DFT results

gaseous OsBr2⁺, cation of: osmium dibromide / ωB97M-V//ωB97X-D3(BJ) / ground-state spin multiplicity: 6
gaseous ReBr3 / ωB97M-V//PBE0-D3(BJ) / ground-state spin multiplicity: 5
gaseous Ir(OMe)2⁺, cation of: dimethoxoiridium / ωB97M-V//ωB97X-D3(BJ) / ground-state spin multiplicity: 1
gaseous Rh(OMe)2⁻, rearranged, anion of: dimethoxorhodium / ωB97M-V//ωB97X-D3(BJ) / ground-state spin multiplicity: 3
gaseous PtS2⁺, rearranged, cation of: platinum disulfide / ωB97M-V//ωB97X-D3(BJ) (remark: a ground state's spin is unsure) / ground-state spin multiplicity: 4
gaseous V(OiPr), name: isopropoxovanadium / ωB97M-V//ωB97X-D3(BJ) / ground-state spin multiplicity: 5
gaseous Ru(acac)2(cod), acac: acetylacetonato, cod: 1,5-cyclooctadiene / ωB97M-V//PBE0-D3(BJ) / ground-state spin multiplicity: 1
gaseous IrHCl, name: chlorohydridoiridium / ωB97M-V//ωB97X-D3(BJ) / ground-state spin multiplicity: 2
gaseous Mo(NH2)2, name: diamidomolybdenum / ωB97M-V//ωB97X-D3(BJ) / ground-state spin multiplicity: 5
gaseous MoCl(NCMe)⁻, anion of: (acetonitrile)chloromolybdenum / ωB97M-V//ωB97X-D3(BJ) (remark: spin-contaminated) / ground-state spin multiplicity: 5
gaseous ReO(OMe)⁺, cation of: methoxooxorhenium / ωB97M-V//ωB97X-D3(BJ) / ground-state spin multiplicity: 4
gaseous CMe⁻, anion of: methylcarbon / ωB97M-V//ωB97X-D3(BJ) / ground-state spin multiplicity: 3
gaseous Ru(CO)4(N2) / ωB97M-V//PBE0-D3(BJ) / ground-state spin multiplicity: 1
gaseous SiH(NHMe), name: hydrido(methylamido)silicon / ωB97M-V//ωB97X-D3(BJ) / ground-state spin multiplicity: 1
gaseous NiClBr, name: bromochloronickel / ωB97M-V//ωB97X-D3(BJ) / ground-state spin multiplicity: 3
gaseous CrOF2⁺, cation of: difluorooxochromium / ωB97M-V//ωB97X-D3(BJ) / ground-state spin multiplicity: 2